orthorhombic IrNiY₂ in Amm2; DFT (r2SCAN) (remark: metallic, and in good metals electrons carry most of the heat); bulk modulus divided by modulus of rigidity: 2.83; longitudinal sound velocity v_L: 4.09 km s⁻¹; shear-wave speed c_s: 2.00 km s⁻¹; average speed of sound: 2.25 km s⁻¹; θ_D: 243 K; minimum lattice thermal conductivity κ_min: 0.59 W m⁻¹ K⁻¹
monoclinic Sn₂ZnMgK₄ in C2/m; DFT (r2SCAN); Bader volume averaged over K sites: 26.4 Å3; Bader volume averaged over Mg sites: 18.7 Å3; Bader volume averaged over Zn sites: 37.2 Å3; Bader volume averaged over Sn sites: 67.4 Å3
trigonal Y₂TeO₆ in P321; DFT (r2SCAN); basal-plane hole effective mass: 8.8 m0; m_h* (∥ c): 5.5 m0
orthorhombic Ga₅Ru₆Cr in Cmmm; DFT (r2SCAN); Cr atomic magnetic moment μ(Cr): 2.51 μ_B
triclinic NiS₆Br₂ in P1̄; r2SCAN+rVV10; calculated E_gap: 0.81 eV
tetragonal In₂Pd₂Sr in P4/nmm; DFT (r2SCAN); ρ_calc: 7.49 g/cm^3
orthorhombic AlFeMnB₂ in Amm2; DFT (r2SCAN); volume: 9.2 A^3/atom
Ca2Ir2GaGe3 in Cm; DFT (r2SCAN); Ge 4s orbital occupancy per atom: 1.5; centroid of the occupied Ge 4s PDOS (E_F = 0): -8.87 eV; Ge 4p orbital occupancy per atom: 3.0; centroid of the occupied Ge 4p PDOS (E_F = 0): -3.45 eV
monoclinic C₁₂H₁₄N₄O₄Zn in C2/c; r2SCAN+rVV10; dE_g/dP: -63.6 meV/GPa; calculated slope of E_g versus the natural logarithm of volume: 1.06 eV; calculated a_V (lowest direct gap): 0.95 eV; K: 16.6 GPa
rhombohedral Pt₈PdCa₃ in R3̄m; DFT (r2SCAN); perceptual lightness L*: 83; color coordinate a*: -2; b* (CIELAB color): 7; CIELAB chroma: 7
Cs2WCl2F4 in C2/m; hybrid DFT (HSE06); largest magnitude of the magnetisation integrated over one W-centred atomic sphere: 0.88 μ_B
monoclinic Zn₁₁AuMg in C2/m; DFT (r2SCAN); E_f: -0.05 eV/atom
Pd6AuZn5 in Immm; DFT (r2SCAN); Pd 4d orbital occupancy per atom: 9.6; centroid of the occupied Pd 4d PDOS (E_F = 0): -3.06 eV; Au 5d orbital occupancy per atom: 9.8; centroid of the occupied Au 5d PDOS (E_F = 0): -4.55 eV; Zn 3d orbital occupancy per atom: 10; centroid of the occupied Zn 3d PDOS (E_F = 0): -7.37 eV
monoclinic PuAc₂Cs₂O₆ in C2/m; hybrid DFT (HSE06); calculated E_gap: 3.21 eV
monoclinic InAu₂CoO₆ in C2/c; r2SCAN+U; electron DOS mass m_de: 2.4 m0; CB effective density of states at 300 K: 9.2e+19 per cm³; energy separation to the next conduction band: 0.20 eV; hole effective mass: 2.3 m0; DOS effective mass m*_DOS (holes): 4.2 m0; N_V (300 K): 2.2e+20 per cm³
Ba2GaTiS5 in Cmc21; r2SCAN+rVV10; CBM effective mass: 1.20 m0